Computed values

* gaseous GeMe(NMe2), name: (dimethylamido)(methyl)germanium: G0W0@ωB97X-D3(BJ)//ωB97X-D3(BJ) binding energy of occupied level 7 counted down from the HOMO, degenerate levels counted once 15.3 eV, binding energy of occupied level 8 counted down from the HOMO, degenerate levels counted once 15.6 eV, binding energy of occupied level 9 counted down from the HOMO, degenerate levels counted once 16.8 eV
* gaseous Mo(CO)5(OH2), name: aquapentacarbonylmolybdenum: G0W0@ωB97X-D3(BJ)//ωB97X-D3(BJ) (remark: not checked against measurements) binding energy of occupied level 7 counted down from the HOMO, degenerate levels counted once 15.5 eV, binding energy of occupied level 8 counted down from the HOMO, degenerate levels counted once 15.9 eV, binding energy of occupied level 9 counted down from the HOMO, degenerate levels counted once 16.7 eV, binding energy of occupied level 10 counted down from the HOMO, degenerate levels counted once 17.8 eV, binding energy of occupied level 11 counted down from the HOMO, degenerate levels counted once 18.5 eV, binding energy of occupied level 12 counted down from the HOMO, degenerate levels counted once 18.9 eV
* gaseous SiMe(OH)3, name: trihydroxy(methyl)silane: G0W0@ωB97X-D3(BJ)//ωB97X-D3(BJ) binding energy of occupied level 7 counted down from the HOMO, degenerate levels counted once 14.6 eV, binding energy of occupied level 8 counted down from the HOMO, degenerate levels counted once 17.9 eV, binding energy of occupied level 9 counted down from the HOMO, degenerate levels counted once 19.3 eV
* gaseous Se(SiH3)Cl, name: chloro(silyl)selenium: G0W0@ωB97X-D3(BJ)//ωB97X-D3(BJ) binding energy of occupied level 7 counted down from the HOMO, degenerate levels counted once 14.0 eV, binding energy of occupied level 8 counted down from the HOMO, degenerate levels counted once 18.2 eV
* gaseous HfCl3(NEtMe), name: trichloro(ethylmethylamido)hafnium: G0W0@ωB97X-D3(BJ)//ωB97X-D3(BJ) (remark: not checked against measurements) binding energy of occupied level 7 counted down from the HOMO, degenerate levels counted once 12.9 eV, binding energy of occupied level 8 counted down from the HOMO, degenerate levels counted once 13.2 eV, binding energy of occupied level 9 counted down from the HOMO, degenerate levels counted once 13.6 eV, binding energy of occupied level 10 counted down from the HOMO, degenerate levels counted once 13.7 eV, binding energy of occupied level 11 counted down from the HOMO, degenerate levels counted once 14.5 eV, binding energy of occupied level 12 counted down from the HOMO, degenerate levels counted once 14.8 eV
* gaseous Ga(CF3)2, name: bis(trifluoromethyl)gallium: G0W0@ωB97X-D3(BJ)//ωB97X-D3(BJ) (remark: not checked against measurements) binding energy of occupied level 7 counted down from the HOMO, degenerate levels counted once 15.8 eV, binding energy of occupied level 8 counted down from the HOMO, degenerate levels counted once 16.8 eV, binding energy of occupied level 9 counted down from the HOMO, degenerate levels counted once 19.1 eV, binding energy of occupied level 10 counted down from the HOMO, degenerate levels counted once 19.9 eV, binding energy of occupied level 11 counted down from the HOMO, degenerate levels counted once 20.0 eV, binding energy of occupied level 12 counted down from the HOMO, degenerate levels counted once 20.0 eV
* gaseous IrMe3, name: trimethyliridium: G0W0@ωB97X-D3(BJ)//ωB97X-D3(BJ) (remark: not checked against measurements) binding energy of occupied level 7 counted down from the HOMO, degenerate levels counted once 21.9 eV
* gaseous TaI, name: tantalum monoiodide: G0W0@ωB97X-D3(BJ)//ωB97X-D3(BJ) (remark: not checked against measurements; a ground state's spin is unsure) binding energy of occupied level 7 counted down from the HOMO, degenerate levels counted once 11.2 eV, binding energy of occupied level 8 counted down from the HOMO, degenerate levels counted once 20.4 eV